Simulation summary

rev-vdW-DF2//r2SCAN+rVV10 run on fluorinated rutile SnO2(110), with 9.3 F per nm², reaction Sn* + 4 F* + 2 Si(CH3)3(OCH3)(g) → Sn vacancy + SnF2(OCH3)2(g) + 2 SiF(CH3)3(g) at a top Sn atom (originally bonded to 5 O and 1 F), 1.29 nm² cell (remark: r2SCAN+rVV10 missed its lab check on which materials etch; its electronic state is in doubt; sensitive to the slab's thickness) finished: overall reaction energy per removed atom = 4.10 eV
r2SCAN with HSE06 band edges run on monoclinic Al₇BN₈ (#8), Arᵢ, an ordered alloy (remark: the carriers may be the host's own; a lower state may be missing; the guest may have taken a host atom's site; the host's gap may be too narrow) finished: (0/2+) level relative to the valence band maximum = 2.47 eV, (0/2+) level's depth below the conduction band minimum = 2.62 eV
HSE06 on r2SCAN geometries run on amorphous In-Ga oxide (In:Ga = 1:5), O atom (bonded to 1 In and 2 Ga; 3.97 Å from the defect) at interstitial H (charge +1; as a hydroxyl; nearest metals Ga at 2.4 Å, Ga at 2.5 Å, In at 2.5 Å, Ga at 2.7 Å and Ga at 3.3 Å) (remark: such values missed their lab check; a learned potential made the glass) finished: ¹⁷O quadrupole coupling constant (C_Q) = 6.23 MHz
rev-vdW-DF2 run on pristine Ni(111), ordered monolayer of the alkyne C20H38 (R-C≡CH → RCC* + ½ H2, R = octadecyl), 3.85 molecules per nm², 1 per cell (remark: not checked against measurements) finished: energy change per molecule on reaction of the gas with the uncoated surface (negative if energy is released) = -3.36 eV, area-normalized reaction energy with respect to the uncoated substrate and the vapor (negative values favorable) = -12.9 eV/nm², substrate work function before coating = 5.38 eV